Calculated properties

Calculations on VNbHg2O6 (space group P1) with optB88-vdW yield a magnetic moment per atom of 0.0 μB per atom.
With r²SCAN+U, we obtain for VMg5O6 (space group C2/m) a B_0 of 170 GPa.
With HSE, we obtain for AlCuCs2Cl6 (space group P-1) a volume per atom of 35 Å^3/atom.
With r²SCAN, we obtain for Ni4CuSr6O15 (space group C2) a volume per atom of 12 Å^3/atom.
Calculations on alpha-manganese(II) orthogermanate with r²SCAN+U yield a largest atom-resolved magnetic moment of 4.26 μ_B, a J_s of 0.00 T and an energy by which FM order is favored over the best competing order of -21 meV per magnetic atom.
With r²SCAN, we obtain for the Ni2Mg3(10-10) surface (space group P-3m1) (spin-restricted) a WF of 3.4 eV.
With r²SCAN, we obtain for Ga3Ag5Te8 (space group P-4) a shear modulus G of 12 GPa and an E of 33 GPa.
Calculations on the TiScCs2O3N(001) surface (space group P21/m) with r²SCAN+rVV10 yield an ionization energy of 2.3 eV.
With r²SCAN, we obtain for rock-salt ScAs (space group Fm-3m) (no spin) an E_f of -1.6 eV per atom. Measurements on ScAs (NaCl type, Fm-3m) find a formation enthalpy of -272.7 kJ/mol (298 K).
Calculations on GaZr3O (space group Cmcm) with r²SCAN yield a Wulff shape elongation of 1.11, a flatness of the equilibrium crystal shape of 1.07, a largest {hkl} Wulff area fraction of 33 %, a surface energy weighted by Wulff facet area fractions of 1.75 J m⁻², a formation energy ΔE_f for a 5 nm crystallite of -1.267 eV per atom and a Wadell sphericity of the Wulff polyhedron of 0.94.
With r²SCANh, we obtain for Ta3Ru2O10 (space group P42/mnm) an E_f of -2.5 eV per atom.
With r²SCAN, we obtain for Sn2Ca5As6 (space group Pbam) an E_f of -1.0 eV per atom.
Calculations on CdAg4Ge2S7 (space group Cc) with PET-MAD corrected by r²SCAN, by classical dynamics (remark: an upper limit) yield a logarithm of the silver tracer diffusion coefficient D* (or its upper limit) in the pristine crystal at 600 K of -8.39 log₁₀ of cm²/s and a log10 partial ionic conductivity of silver at 600 K with no defects introduced (DFT-corrected force-field MD, value or upper bound) of -3.60 S/cm.
With r²SCAN, we obtain for the Pt5TiSi(114) surface (space group I4/mmm) a WF of 5.1 eV.
Calculations on AlPtMgLi (space group F-43m) with r²SCAN yield a magnetic moment per atom of 0.0 μB per atom.
Calculations on Pb3Ti2W2O13 (space group Fmm2) with r²SCAN+rVV10 yield an E_f of -2.3 eV per atom.